Calculated properties

Formula	Space group	Case	experimental value	Theory	Remark	Result
rhombohedral Sr7MgPt8F48	R-3	-	-	r²SCAN0	-	net spin moment 0.00 μB per atom
rhombohedral RbBa2IO6	R-3	-	-	HSE06	-	computed smallest valence-to-conduction band separation at the same k-point 5.02 eV; computed fundamental gap including spin–orbit effects 4.66 eV
CsHf10CoZn3Bi4	P4mm	-	-	r2SCAN	-	bulk modulus B0 58 GPa
rhombohedral Cu3Zn2Al3	R-3m	(10-17) surface	-	r2SCAN	-	electron work function 4.30 eV
orthorhombic Ba3Ca2Ge3	Cmcm	(131) surface	-	r2SCAN	perhaps lowered by a distortion	surface energy γ 0.48 J/m^2
rhombohedral Sr3Sc4O9	R3	-	-	r2SCAN	-	formation energy from the elements -3.54 eV per atom
orthorhombic CuInTeS	I212121	(001) surface	-	r²SCAN+rVV10	-	surface energy γ 0.57 J/m^2
cubic Li3Cu12InTi4Te16	I-43m	-	-	r2SCAN	-	density ρ 5.57 g/cm3; cohesive energy 3.49 eV per atom
hexagonal Lu3YN4	P63/mmc	-	-	r2SCAN	-	volume 16.0 Å³/atom
orthorhombic Cs3RbPtTe	Pmn21	(001) surface	-	r²SCAN+rVV10	may be polar	surface energy γ 0.42 J/m^2
monoclinic Rh3Bi4	C2/m	(31-1) surface	-	r²SCAN+rVV10	-	surface energy γ 0.86 J/m^2
RaCa7W7MoO32	C2	-	-	r²SCANh	-	net spin moment 0.00 μB per atom
Zn15In2O18	Amm2	-	-	r2SCAN	-	formation energy from the elements -1.56 eV per atom
orthorhombic PrErO3	Pnma	-	-	r2SCAN	-	formation energy from the elements -3.76 eV per atom
monoclinic PbGe2O5	P21/c	nitrogen on the oxygen site	-	r²SCAN, against HSE06's band edges	-	donor ionization energy 3.58 eV; acceptor CTL w.r.t. VBM 1.30 eV; depth of the deepest N level 1.30 eV
α-Y2Si2O7	-	-	-	PBE0	-	formation energy from the elements -3.37 eV per atom
triclinic As2Se3	P-1	-	As2Se3 (amorphous): bulk modulus = 14 GPa (adiabatic)	r²SCAN+D4	-	bulk modulus B0 15 GPa
monoclinic In25Se24	C2/m	-	-	r²SCAN+rVV10	-	computed VBM–CBM gap 0.00 eV
monoclinic H4Si3O4	P21	-	-	r²SCAN+rVV10	-	computed smallest valence-to-conduction band separation at the same k-point 6.33 eV
monoclinic Li4NiSn4O12	C2/m	-	-	r2SCAN	-	density ρ 5.26 g/cm3; energy relative to competing phases 82 meV atom⁻¹; cohesive energy 4.55 eV per atom
two-layer pseudowollastonite (CaSiO3)	-	-	density = 2.9 g/cm³ (pseudowollastonite)	r²SCAN+rVV10	-	density ρ 2.96 g/cm3; energy relative to competing phases 16 meV atom⁻¹; cohesive energy 6.40 eV per atom
Co15V(TeO3)8F16	P1	-	-	r²SCAN+U	-	shear modulus of elasticity 43 GPa; modulus of elasticity in tension 111 GPa
orthorhombic Tm2ZrS5	Pnma	-	-	r²SCAN+rVV10	-	formation energy from the elements -2.19 eV per atom
orthorhombic Na2SrBr4	Pbam	-	-	r2SCAN	-	density ρ 3.41 g/cm3; cohesive energy 3.35 eV per atom
NaSrP	F-43m	-	-	G₀W₀@r²SCAN	-	minimum direct G0W0 band gap (r2SCAN starting point) 2.90 eV; r2SCAN-based G0W0 direct–fundamental gap difference 0.17 eV
Lu3AlS6	Ia-3	-	-	r2SCAN	-	formation energy from the elements -1.98 eV per atom
LiAcMgN2	P2/m	-	-	r2SCAN	-	density ρ 6.37 g/cm3; energy relative to competing phases 91 meV atom⁻¹; cohesive energy 4.17 eV per atom
monoclinic BiHf23O48	Cm	-	-	r2SCAN	-	density ρ 10.45 g/cm3; energy relative to competing phases 55 meV atom⁻¹; cohesive energy 7.59 eV per atom
orthorhombic Cr5B6	Cmmm	(081) surface	-	r2SCAN	-	surface energy γ 2.75 J/m^2
hexagonal Ta4GeC3	P63/mmc	-	-	r2SCAN	-	formation energy from the elements -0.60 eV per atom
Ba23Sr6CuO30	P1	-	-	PBE0	-	density ρ 5.79 g/cm3
tetragonal CaGd2O3	I4/mmm	(001) surface	-	r2SCAN	-	surface energy γ 0.82 J/m^2